transition-state theory on r2SCAN+rVV10 (no better than guessing on published processes) run on bare Cu(111) versus amorphous Si3N4 with 4.3 F and 4.3 NH per nm², initial uptake of HfCl4 with no inhibitor, P_prec = 10 Pa (remark: this method missed its lab check on sticking probabilities; first steps on ideal surfaces, not a film's selectivity; one patch of a glass that a learned potential made; the limits are for a further step that takes 1 s or no time; the slab has a lower form; this approach missed its lab check on selectivity) finished: lower limit of log10 of the uptake rate on Cu(111) over that on fluorinated Si3N4 (150 °C) = 3.4, lower limit of log10 of the uptake rate on Cu(111) over that on fluorinated Si3N4 (250 °C) = 0.4, lower limit of log10 of the uptake rate on Cu(111) over that on fluorinated Si3N4 (350 °C) = -1.6, upper limit of log10 of the uptake rate on Cu(111) over that on fluorinated Si3N4 (150 °C) = 6.4, upper limit of log10 of the uptake rate on Cu(111) over that on fluorinated Si3N4 (250 °C) = 5.9, upper limit of log10 of the uptake rate on Cu(111) over that on fluorinated Si3N4 (350 °C) = 5.6